At the HISS level, an N vacancy with added 2 H near the interface of Si3N4 on the polar faces of GaN (1.5 Å into the amorphous Si3N4 from interface 1, the Ga face, (0001), of GaN against Si3N4) (remark: one site in one model; the passivant doesn't stay bonded at the defect; the defect moves or rebonds away from this site; the same calculation in HSE06 missed its lab check) shows an E_t − E_v (+3/+1), GaN of 1.49 eV. At the HSE06 level, an H interstitial defect near the SiO₂–GaN(1-100) interface (1.3 Å into GaN off interface 2, relaxed to 1 N bond(s) at charge +1 and to 3 Ga bond(s) at charge -1) (remark: one site in one model; a metastable level; the H stays a proton, with its electrons on the stack's own atoms; its depth differs with its charge; this method missed its lab check) shows an E_t − E_v (0/-1), GaN of 2.94 eV, a CTL (0/-1) depth below the GaN CBM of 0.27 eV, a 0/-1 CTL referenced to the VBM of amorphous SiO₂ of 4.21 eV and an E_CBM(a-SiO₂) − ε(0/-1) of 3.26 eV. According to r2SCAN, F at the N site near the GaN(0001) interface with Al₂O₃ on top (0.4 Å deep in GaN, interface 1, Ga-face (0001) GaN/Al₂O₃) (remark: one site in one model; a metastable level in HSE06; includes a wider rearrangement of the stack; the same calculation in HSE06 missed its lab check) has an E_t − E_v (+1/0), GaN of 1.25 eV. According to r2SCAN, a Ga vacancy with added H near the interface of pseudomorphic Al0.25Ga0.75N on GaN(0001) (4.2 Å into the Al0.25Ga0.75N from interface 1, the Ga face, (0001), of GaN against Al0.25Ga0.75N) (remark: one site in one model; a broken-symmetry spin state; the same calculation in HSE06 missed its lab check) has an E_t − E_v (+1/0), GaN of 0.06 eV. At the HISS level, V_O near the HfO₂/GaN(0001) interface (depth 0.8 Å in a-HfO₂ from interface 1 with the Ga face (0001) of GaN, site with 1 Ga and 2 Hf neighbours) (remark: one site in one model; one charge is only metastable; the glass itself may hold the carrier; the same calculation in HSE06 missed its lab check) shows an E_t − E_v (-1/-2), GaN of 4.80 eV. At the r2SCAN level, interstitial H near the interface of Al2SiO5 on GaN(0001) (2.3 Å into the amorphous Al2SiO5 from interface 2, the N face, (000-1), of GaN against Al2SiO5, bonded to 2 O at charge +1, bonded to 1 Al at charge -1) (remark: one site in one model; the same calculation in HSE06 missed its lab check) shows an E_t − E_v (+1/-1), GaN of 2.05 eV.